Within rev-vdW-DF2, an ordered monolayer of the alkyne C14H26 (R-C≡CH → RCC* + ½ H2, R = dodecyl) on clean Pt(111) (packing density 5 molecules/nm², 1 per supercell) (remark: this kind of calculation missed its lab check) is found to have a monolayer thickness (from the uncoated surface's top atom to the molecules', not counting H) of 14.5 Å.
An ordered monolayer of the thiol C2H6S (R-SH → RS* + H*, R = ethyl, H* on a surface anion) on unpassivated (110) face of rutile-structured TiO2 (packing density 3.49 molecules/nm², 2 per supercell) was studied in rev-vdW-DF2 (remark: this kind of calculation missed its lab check; sensitive to the slab's thickness; protons moved, so the layer isn't quite the equation's product), where its monolayer thickness (from the uncoated surface's top atom to the molecules', not counting H) equals 3.0 Å.
Within rev-vdW-DF2, an ordered monolayer of the phosphonic acid C6H7O3P (R-PO(OH)2 → RPO3H* + ½ H2, R = phenyl) on clean Pd(111) (packing density 3.81 molecules/nm², 2 per supercell) (remark: this kind of calculation missed its lab check; r2SCAN+rVV10's magnetism here may be an artefact) is found to have a monolayer thickness (from the uncoated surface's top atom to the molecules', not counting H) of 6.8 Å.
An ordered monolayer of the sulfonic acid C8H18O3S (R-SO3H → RSO3* + ½ H2, R = octyl) on clean Ir(111) (packing density 3.93 molecules/nm², 1 per supercell) was studied in rev-vdW-DF2 (remark: this kind of calculation missed its lab check), where its monolayer thickness (from the uncoated surface's top atom to the molecules', not counting H) equals 10.4 Å.
Within rev-vdW-DF2, an ordered monolayer of the phosphonic acid C18H39O3P (R-PO(OH)2 → RPO3H* + H*, R = octadecyl, H* on a surface anion) on bare GaN(10-10) (3.04 molecules per nm², 1 per cell) (remark: this kind of calculation missed its lab check; protons moved, so the layer isn't quite the equation's product) is found to have a monolayer thickness (from the uncoated surface's top atom to the molecules', not counting H) of 15.7 Å.
An ordered monolayer of the aminosilane C12H29NSi (O-H* + R-SiMe2(NMe2) → O-SiMe2R* + HNMe2, R = octyl) on hydroxylated wurtzite ZnO(0001), with 5.6 bridging OH per nm² (packing density 2.22 molecules/nm², 2 per supercell) was studied in rev-vdW-DF2 (remark: this kind of calculation missed its lab check; the polar slab has an unscreened field), where its monolayer thickness (from the uncoated surface's top atom to the molecules', not counting H) equals 7.4 Å.
Within rev-vdW-DF2, an ordered monolayer of the sulfonic acid C12H26O3S (R-SO3H → RSO3* + H*, R = dodecyl, H* on a surface anion) on unmodified MgO (100) surface (packing density 4.55 molecules/nm², 2 per supercell) (remark: this kind of calculation missed its lab check) is found to have a monolayer thickness (from the uncoated surface's top atom to the molecules', not counting H) of 15.1 Å.
An ordered monolayer of the alcohol C10H5F17O (R-OH → RO* + ½ H2, R = 1H,1H,2H,2H-perfluorodecyl) on clean Cu(111) (packing density 3.04 molecules/nm², 1 per supercell) was studied in rev-vdW-DF2 (remark: this kind of calculation missed its lab check), where its monolayer thickness (from the uncoated surface's top atom to the molecules', not counting H) equals 11.8 Å.